Simulation summary

Task: estimate the DFT-PBE result for In10GaPb (C2, monoclinic).
Answer: E_form 0.02 eV/atom

Q: What does DFT (r2SCAN) give for AlB5N6 (Amm2, orthorhombic) (remark: doubtful: it includes the strain energy of another functional's geometry)?
A: The E_form is -1.15 eV/atom.

Task: estimate the DFT-PBEsol result for Ga4PN2Sb (I-42m).
Answer: E_form -0.04 eV/atom

Q: What does MACE-MPA-0 (machine-learned potential) give for TaMoPt2 (Pmm2)?
A: The E_form is -0.48 eV/atom.

Task: estimate the PET-OMAD-S (machine-learned potential) result for TaNb2WB4 (R3m).
Answer: E_form -0.51 eV/atom

Q: What does PBE+D3 give for In2GaSeS3 (P3m1, trigonal)?
A: The E_form is -0.58 eV/atom.

Q: What does DFT-PBEsol give for In3N2As (Imm2, orthorhombic)?
A: The E_form is 0.03 eV/atom.

Q: What does DFT-PBEsol give for GaAlAsSb (P3m1, trigonal)?
A: The E_form is -0.23 eV/atom.